Calculations on Au_Mg (q = 0) in trigonal Au3Mg2 (P-3m1) (simulation box of 30 atoms) with PBE yield an electronic density of states near the Fermi level (within about 0.4 eV) of 0.315 states/eV per atom.

Calculations on hexagonal TiCoGe (P-62m) with PBE yield an electronic density of states near the Fermi level (within about 0.4 eV) of 0.798 states/eV per atom, a spin polarization near the Fermi level of 5.01 % and a largest atomic spin magnetic moment of 0.271 μ_B.

Calculations on Ni_Fe (4-fold site) in cubic Fe3O4 (Fd-3m) (1 out of 12) with r²SCAN (remark: not the ground state) yield an electronic density of states near the Fermi level (within about 0.4 eV) of 0.556 states/eV per atom, a spin polarization near the Fermi level of -57.57 %, a net spin magnetic moment per cell of 54.05 μ_B and a largest atomic spin magnetic moment of 4.067 μ_B.

With r²SCAN, we obtain for rhombohedral AlIr (R-3m) an electronic density of states near the Fermi level (within about 0.4 eV) of 0.490 states/eV per atom.

With PW91, we obtain for trigonal ordered Sn0.25Si0.625Ge0.125 (P3m1) an electronic density of states near the Fermi level (within about 0.4 eV) of 0.078 states/eV per atom.

With PBE, we obtain for C_N in hexagonal MoN (P6_3/mmc) (1 out of 16) an electronic density of states near the Fermi level (within about 0.4 eV) of 0.424 states/eV per atom.

Calculations on Pd_Ni (next to 1 Ge, 6 Ni and 6 Si) in rhombohedral ordered NiGe0.25Si0.75 (R3) (dopant: Pd, 12.5%) with rSCAN yield an electronic density of states near the Fermi level (within about 0.4 eV) of 0.363 states/eV per atom.

Calculations on ZrCl3 (P63/mcm) with LDA (remark: doubtful) yield an electronic density of states near the Fermi level (within about 0.4 eV) of 0.287 states/eV per atom.

With PBEsol, we obtain for a neutral Si vacancy (site 2 of 4) in ZrTiSi4 (Amm2) (30-atom cell) an electronic density of states near the Fermi level (within about 0.4 eV) of 0.303 states/eV per atom.

Calculations on C15 NbCo2 (Fd-3m) with LDA yield an electronic density of states near the Fermi level (within about 0.4 eV) of 1.589 states/eV per atom.

Calculations on Ag_Mg (next to 12 Mg) in trigonal LiMg2 (P-3m1) (1 out of 16) with PBE yield an electronic density of states near the Fermi level (within about 0.4 eV) of 0.437 states/eV per atom.

With r²SCAN, we obtain for Fe_Mn in Mn2AlB2 MAB phase (1 out of 10) an electronic density of states near the Fermi level (within about 0.4 eV) of 0.359 states/eV per atom, a spin polarization near the Fermi level of 35.33 %, a net spin magnetic moment per cell of 5.722 μ_B and a largest atomic spin magnetic moment of 1.674 μ_B.

With PBEsol, we obtain for C_i (q = 0) in hexagonal TaVN2 (P-6m2) (simulation box of 36 atoms) (remark: doubtful: the average over energy may be far from the value at the Fermi level itself, and can even change the other way) an electronic density of states near the Fermi level (within about 0.4 eV) of 0.191 states/eV per atom.

With LAK, we obtain for Cd3SnS4 (Cmmm) (remark: doubtful: the average over energy may be far from the value at the Fermi level itself, and can even change the other way) an electronic density of states near the Fermi level (within about 0.4 eV) of 0.072 states/eV per atom.

Calculations on monoclinic Ta3S2O2 (Pm) with PBE yield an electronic density of states near the Fermi level (within about 0.4 eV) of 0.360 states/eV per atom.

Calculations on rhombohedral SrAg2Ga (R-3m) with PW91 (remark: doubtful) yield an electronic density of states near the Fermi level (within about 0.4 eV) of 0.465 states/eV per atom.

With RPBE, we obtain for Y_Sr in orthorhombic Sr2CuO3 (Immm) (dopant: Y, 25%) (remark: doubtful) an electronic density of states near the Fermi level (within about 0.4 eV) of 0.249 states/eV per atom.

With PBEsol, we obtain for hexagonal TaMo2CrN4 (P-6m2) an electronic density of states near the Fermi level (within about 0.4 eV) of 0.472 states/eV per atom.

Calculations on As_Te in a sheet of TiPtSe3Te (dopant: As, 12.5%) with PBE yield an electronic density of states near the Fermi level (within about 0.4 eV) of 0.244 states/eV per atom.

Calculations on monoclinic NiAl5 (C2/m) (+4.5% in-plane biaxial strain, (001)-oriented (pseudocubic {111})) with r²SCAN yield an electronic density of states near the Fermi level (within about 0.4 eV) of 0.393 states/eV per atom.

Calculations on Cl_Se (site 1 of 3) in trigonal TaMoSSe3 (P3m1) (biaxial ε∥ = +1% on (0001), 8.33% Cl) with LDA yield an electronic density of states near the Fermi level (within about 0.4 eV) of 0.275 states/eV per atom.

Calculations on Nb2Mo2SSe7 (P3m1) with PBE+D3(BJ) (remark: doubtful) yield an electronic density of states near the Fermi level (within about 0.4 eV) of 0.388 states/eV per atom.

With r²SCAN, we obtain for epsilon-Ti2N an electronic density of states near the Fermi level (within about 0.4 eV) of 0.470 states/eV per atom.

Calculations on a neutral Pt vacancy in IrPtO4 (P-3m1) (24-atom cell) with PBE+D3(BJ) yield an electronic density of states near the Fermi level (within about 0.4 eV) of 0.648 states/eV per atom.